First-principles data

amorphous gallium-zinc oxide (5:1 Ga:Zn), O atom (bonded to 2 Ga and 1 Zn; 3.50 Å from the defect) at interstitial H (charge -1; as H on metal; nearest metals Zn at 1.7 Å, Ga at 1.7 Å, Zn at 2.5 Å, Ga at 2.9 Å and Ga at 3.1 Å) by r²SCAN (remark: not checked against measurements; a learned potential made the glass; usually not the lowest form at this charge; without the cell's charged background, about 0.2 eV higher per unit of positive charge; with the core hole its sign may differ) -> initial-state O 1s binding-energy shift (relative to its element's mean in the defect-free film) -0.45 eV, initial-state O 1s binding-energy shift (relative to the same atom without the defect) -0.39 eV
O-deficient, Sc-doped monoclinic Hf₀.₇₅Zr₀.₂₅O₂ (P21/c), 12.5% of cation sites holding Sc and 3.12% of O sites empty for charge neutrality, stress-free, Hf₂₁Zr₇Sc₄O₆₂ SQS supercell, one configuration by HSE06 on r2SCAN+rVV10 geometries (remark: not checked against measurements) -> energy relative to the polar Pca21 phase -62.9 meV per formula unit
inward diffusion of F at the Si-terminated IrSi(011) surface, axes b < a < c, 1.3 F atoms/nm², from its most stable site on the surface to that up to 2.15 Å deep by BEEF-vdW on rescaled rev-vdW-DF2 geometries (remark: not checked against measurements; the saddle leads to a state with a displaced host atom) -> overall barrier (without zero-point energy) 5.68 eV
amorphous indium-zinc oxide (1:2 In:Zn), O atom (bonded to 2 In and 1 Zn; 3.09 Å from the defect) at interstitial H (charge +1; as a hydroxyl; nearest metals Zn at 2.5 Å, Zn at 2.5 Å, Zn at 2.7 Å, Zn at 2.7 Å and In at 2.8 Å) by LAK on r2SCAN geometries (remark: such values missed their lab check; a learned potential made the glass) -> quadrupole coupling C_Q of ¹⁷O -2.21 MHz
Cl interstitial in amorphous In-Ga-Zn-O (In:Ga:Zn = 1:2:1), mean value over the sites by r²SCAN (remark: a learned potential made the glass; not checked against measurements; a lower hop is often missed; one hop doesn't show how mobile it is) -> lowest single-hop barrier (charge -1, Cl moves to another place) 1.28 eV
cyclo[CH₂CH₂CHCHCH₂CHCHCH] adsorbed on Al/Cu-terminated η2-CuAl(001) (axes b < c < a) by rev-vdW-DF2 (remark: this method missed its lab check) -> formation energy (against CH4(g) and H2(g)) 7.25 eV
zirconium disilicide [No. 63], diffusion of interstitial Be, c < a < b setting by optB86b-vdW on r2SCAN geometries (remark: not checked against measurements) -> migration barrier (within the (010) plane) 2.23 eV, upper bound on the migration barrier (in all three dimensions) 3.33 eV, solution energy at the highest saddle (against bulk Be) 3.15 eV
amorphous phase of In-Ga-Zn-O with 10:1:1 cation stoichiometry, O atom (bonded to 4 In at 2.09 to 2.35 Å), undefected host, quenched structure no. 6 by LAK on r2SCAN geometries (remark: such values missed their lab check; a learned potential made the glass) -> quadrupole coupling C_Q of ¹⁷O -2.80 MHz
gas-phase reaction Cu[MeC(NMe)2] + CH₃ → Cu(CH₃NC(CH₂)NCH₃) + CH₄, Me-amd: N,N'-dimethylacetamidinate by PBE0-D3(BJ)//ωB97X-D3(BJ) (remark: the same calculation in ωB97M-V missed its lab check on activation energies) -> activation enthalpy at 298 K (from separated reactants, doublet path) 27.1 kJ/mol
gallium arsenide, complex formed by Ga-site B and Ga-site Zn, charge -1, Cs symmetry, local vibrational mode: the 3rd highest of 3 by r²SCAN -> share of the mode's kinetic energy (on the defect's B) 0.94, share of the mode's kinetic energy (on an As 2.19 Å from the defect's B, the higher in share of 2 such) 0.02, share of the mode's kinetic energy (on an As 2.19 Å from the defect's B, the lower in share of 2 such) 0.02, angle of the motion from a ⟨110⟩ direction (for the defect's B) 0 degrees
Sn-O bond cleavage in Sn(OH)₃-OSn(OH)₃ by (COOH)2(aq), with Sn(OH)₃-OSn(OH)₃ as a model cluster for SnO₂, extra explicit waters: 3, etchant: 1 M, path: new group binds to the metal first by ωB97M-V/C-PCM//B3LYP-D4 (remark: this method missed its lab check; no saddle was found, so a constrained structure stands in for it; includes the metal's uptake of water; the metal may hold too few waters; forms with a further bridge, which can be much lower, were left out) -> Gibbs energy of the third transition state relative to the separated reactants (Sn-O breaks, 25 °C) -101.2 kJ/mol
freestanding Hf₀.₅Zr₀.₅O₂ membrane with (111) faces and 6 cation layers, derived from the monoclinic P21/c polymorph, Hf and Zr in alternate planes, bare, doped with 1 La for Hf and 1 interstitial H per 49 Å² cell, dopants in the middle layers by r2SCAN+rVV10 (remark: not checked against measurements) -> mean change on doping in the bond vectors of cation layer 1 (counted from the surface, mean of both faces) 0.02 Å, mean change on doping in the bond vectors of cation layer 2 (counted from the surface, mean of both faces) 0.07 Å, mean change on doping in the bond vectors of cation layer 3 (counted from the surface, mean of both faces) 0.17 Å
amorphous In-Ga-Zn oxide (In:Ga:Zn = 1:3:6), O atom (bonded to 1 Ga and 3 Zn; 3.64 Å from the defect) at an O vacancy (charge 0; the missing O was bonded to 1 Ga and 3 Zn; nearest metals Ga at 1.6 Å, Zn at 1.6 Å, Zn at 2.1 Å, Zn at 2.4 Å and Ga at 3.4 Å) by HSE06 on r2SCAN geometries (remark: such values missed their lab check; a learned potential made the glass) -> quadrupole coupling C_Q of ¹⁷O 2.49 MHz
tantalum hemicarbide [No. 164], vacancy-assisted Li migration, Ta-substitutional, in a pair with V_Ta, rich limits at Δμi = 0 or zero vacancy formation energy, whichever is reached first, without other compounds by r²SCAN (remark: this method missed its lab check; diffusion in real samples may be far faster) -> activation energy of diffusion with equilibrium vacancies (Ta-rich) 8.11 eV, activation energy of diffusion with equilibrium vacancies (C-rich) 7.01 eV
dissociation of adsorbed C₂H₅ into adsorbed C₂H₄ and H on the Al/Ru-terminated RuAl(110) surface by optB88-vdW//rev-vdW-DF2 (remark: the same calculation in rev-vdW-DF2 missed its lab check) -> activation barrier from the adsorbed reactant 0.13 eV
bulk LaCl3 [P63/m], etch reaction LaCl3(s) + 3 H2O(g) → La(OH)3(g) + 3 HCl(g) by rev-vdW-DF2//r2SCAN+rVV10 (remark: only r2SCAN+rVV10 has a lab check's verdict) -> overall reaction energy per atom removed 4.96 eV
amorphous indium-zinc oxide (1:1 In:Zn), In atom (bonded to 6 O; 2.50 Å from the defect) at an O vacancy with one H 4.1 Å away (charge -1; as H on metal; the missing O was bonded to 2 In and 2 Zn; the metals nearest to the vacant site are Zn at 1.6 Å, In at 1.8 Å, In at 2.5 Å, In at 3.1 Å and Zn at 3.3 Å) by r²SCAN (remark: not checked against measurements; a learned potential made the glass; metals trap two of the electrons, and in HSE06 such forms are almost never as stable as charge +1; without the cell's charged background, about 0.2 eV higher per unit of positive charge; with the core hole its sign may differ) -> initial-state In 1s binding-energy shift (relative to its element's mean in the defect-free film) -0.17 eV, initial-state In 1s binding-energy shift (relative to the same atom without the defect) 0.23 eV
wet-etch step in which H₂O₂ cleaves the Sc-N bond of ScF₂(H₂O)-NHSc(OH)₂(H₂O), a cluster representing ScN, in water without breaking its own O-O bond, extra explicit waters: 3, etchant: 1 M, path: new group binds to the metal first by PBE0-D3(BJ)/SMD//B3LYP-D4 (remark: this method missed its lab check; the change with temperature is unreliable; the metal has fewer neighbors than in many solids, so may react far more easily than its film; the metal may hold too few waters; ωB97M-V's barriers on metals are below measured ones; forms with a further bridge, which can be much lower, were left out) -> log10 of the Eyring rate per bond in s⁻¹ (80 °C, 1 mol/L of etchant) 7.3
copper(I) oxide [No. 224], complex formed by O-site Cl and Cu-site Mg, ground-state configuration in each charge state by DD-r2SCAN (remark: the supercell may bias an open shell's anisotropy; not checked against measurements) -> lowest principal value of the elastic dipole (positive if it expands the crystal) (charge -1, Fermi level at the valence band top) -9.5 eV, middle principal value of the elastic dipole (positive if it expands the crystal) (charge -1, Fermi level at the valence band top) -4.8 eV, highest principal value of the elastic dipole (positive if it expands the crystal) (charge -1, Fermi level at the valence band top) -2.2 eV
gaseous ZnEt(SMe), name: ethyl(methanethiolato)zinc by G0W0@ωB97X-D3(BJ)//ωB97X-D3(BJ) (remark: not checked against measurements) -> binding energy of occupied level 2 (counted from the highest, with levels of like energy grouped) 9.4 eV, binding energy of occupied level 3 (counted from the highest, with levels of like energy grouped) 10.8 eV, binding energy of occupied level 4 (counted from the highest, with levels of like energy grouped) 12.4 eV, binding energy of occupied level 5 (counted from the highest, with levels of like energy grouped) 12.5 eV, binding energy of occupied level 6 (counted from the highest, with levels of like energy grouped) 12.9 eV, binding energy of occupied level 7 (counted from the highest, with levels of like energy grouped) 14.5 eV
gaseous V(NtBu)Cl3, name: (tert-butylimido)trichlorovanadium by PBE0-D3(BJ)//ωB97X-D3(BJ) (remark: not checked against measurements; the double hybrid and the other functionals disagree) -> vertical ionization energy 9.88 eV, adiabatic electron affinity 2.79 eV, anion vertical detachment energy 3.30 eV
a-InGaZnO₄, In atom (bonded to 6 O; 3.75 Å from the defect) at an O vacancy with one H 3.5 Å away (charge -1; as H on metal; the missing O was bonded to 3 In and 1 Ga; the metals nearest to the vacant site are In at 1.6 Å, In at 1.8 Å, In at 2.2 Å, Zn at 3.5 Å and Ga at 3.6 Å) by LAK on r2SCAN geometries (remark: such values missed their lab check, which had only other elements; a learned potential made the glass; metals trap two of the electrons, and in HSE06 such forms are almost never as stable as charge +1; the sign means little, as η is near 1) -> quadrupole coupling C_Q of ¹¹⁵In 90 MHz
V_N–H complex near the pseudomorphic Al₀.₂₅Ga₀.₇₅N/GaN(0001) interface, 1.6 Å into the Al0.25Ga0.75N from interface 2, the N face, (000-1), of GaN against Al0.25Ga0.75N by r²SCAN (remark: one site in one model; shallow levels aren't counted; the passivant doesn't stay bonded at the defect) -> stable charge with the Fermi level at the VBM of GaN 2 e, stable charge with the Fermi level at the CBM of GaN 0.00 e
amorphous In-Zn oxide (In:Zn = 1:5), Zn atom (neighbours O at 1.90, 1.97, 2.01 and 2.15 Å; nearest metal Zn at 2.70 Å; 2.72 Å from the defect) at an O vacancy (charge +2; the missing O was bonded to 4 Zn; nearest metals Zn at 1.7 Å, Zn at 2.4 Å, Zn at 2.7 Å, Zn at 2.9 Å and In at 3.1 Å) by LAK ΔSCF on r2SCAN geometries (remark: not checked against measurements; a learned potential made the glass; includes a lasting rearrangement of the glass; without the cell's charged background, about 0.2 eV higher per unit of positive charge) -> core-level Zn 2p binding-energy shift (relative to its element's mean in the defect-free film) 0.71 eV